DFT results

* SiHI adsorbed on Si-terminated NiSi2(111): rev-vdW-DF2 (remark: some starts fell apart, so it may be short-lived) net Bader charge of the adsorbate 0.07 e, ΔΦ upon adsorption (1 adsorbate per 1.15 nm²) 0.02 eV, highest harmonic wavenumber of the adsorbate 2080 cm-1
* cyclo[C(CHCH2)CHCHCHCH] adsorbed on Mo(110): rev-vdW-DF2 net Bader charge of the adsorbate -1.34 e, ΔΦ upon adsorption (1 adsorbate per 1.12 nm²) -0.75 eV, highest harmonic wavenumber of the adsorbate 3089 cm-1